Simulation summary

According to HSE06, a Si dangling bond (backed by three Si) near the interface of SiO2 on Si(001) under 1.5% biaxial tension (depth in Si = 0.9 Å, relative to interface 2) (remark: one site in one model; one charge is only metastable; this method failed its lab check) has a defect level (+1/0) above E_V of silicon of -0.20 eV, an energy from the +1/0 defect level up to the conduction band minimum of silicon of 1.07 eV, an E(+1/0) − E_V, with E_V of amorphous SiO2 of 4.08 eV and a (+1/0) charge transition level below the CBM of amorphous SiO2 of 3.39 eV.